{"compound": "BaBe2N2", "space_group": "I4/mcm", "system": "(101) surface, 4.7 Å film", "method": "r2SCAN+rVV10", "remark": "doubtful: it includes the strain energy of another functional's geometry", "surface formation energy [J m-2]": 0.98}
{"compound": "(010)-oriented CoPTe surface", "space_group": "Pca21, no. 29", "system": "5.8 Å film", "method": "MACE-MPA-0 (machine-learned potential)", "surface formation energy [J m-2]": 0.45}